Simulation summary

- magnesium cadmium zinc sulfide (Mg4CdZnS6) in #10: optB88-vdW electron band mass 0.30 mₑ